Computed values

At the PBE level, the (11-20) surface of CoAuSi4 (R-3m) (7.8 Å film) shows a work function Φ of 4.88 eV.
At the PBE level, Pb substituting for Al in MnAl2O4 (I41/amd) (1 in 8) shows a cell length c of 8.386 Å, a mean dopant-site bond length (CN = 6) of 2.305 Å and a relative variation of the volume per atom of 5.827 %.
At the AM05 level, In3GaAl4O12 (R3) shows a direction-averaged hole mass m_h (harmonic mean) of 2.587 m_e.
At the PBEsol level, InGaPSb (P3m1) shows a formation energy of -0.04 eV per atom.
At the PBE level, the (100) α-CdSO4 surface (thickness t = 16.4 Å) shows a mean NN distance of 1.621 Å, a film thickness t from the outermost nuclear positions of 15.49 Å and a shortest interatomic distance d_min of 1.483 Å.
At the HSE06@PBE level, an isolated sheet of PbSnI6 (R3) (1L) shows a conduction band minimum below the vacuum level of 5.15 eV.
At the PBEsol level, a neutral vacancy on the antimony sublattice (next to 3 Al and 1 Ga) in GaAl5As4Sb2 (P1) (supercell size: 24 atoms, reference: pure elements) shows a defect formation energy of 2.87 eV.
At the r2SCAN level, the (110) Cs2YAgF6 surface (Fm-3m) (thickness t = 13.3 Å) shows an E_surf of 0.32 J/m².
According to r2SCAN, SnSi3Ge2C2 (Cm) has a formation energy of 0.43 eV per atom.
According to rSCAN, rhombohedral GeTe has a calculated smallest direct gap of 0.517 eV.
At the PBEsol level, a slab cut parallel to the (100) plane of NbV (around 8 angstroms thick, outermost vanadium swapped out for tungsten) (remark: doubtful) shows a DOS near E_F (about ±0.2 eV) of 1.182 states/eV per atom.
At the PBEsol level, ordered Sn0.2Si0.8C (R3m) shows a unit cell dimension a of 3.176 Å and a cell length c of 39.13 Å.